DFT results

PBEsol (partly with r2SCAN force constants) + T-matrix and Boltzmann transport run on beta-silicon nitride, Na replacing Si, N_defect = 1e20 cm^-3, charge state -3, free-carrier scattering omitted (remark: the same calculation in r2SCAN missed its lab check on dopants that give free carriers; this method makes the pure crystal's conductivity far too high) finished: mean rate of pure mass-difference scattering of phonons by defects at 2 THz = 0.0051 ns⁻¹, mean rate of pure mass-difference scattering of phonons by defects at 3 THz = 0.031 ns⁻¹, mean rate of pure mass-difference scattering of phonons by defects at 4 THz = 0.076 ns⁻¹, mean rate of pure mass-difference scattering of phonons by defects at 6 THz = 0.54 ns⁻¹, mean rate of pure mass-difference scattering of phonons by defects at 8 THz = 1.8 ns⁻¹, mean rate of pure mass-difference scattering of phonons by defects at 12 THz = 2.8 ns⁻¹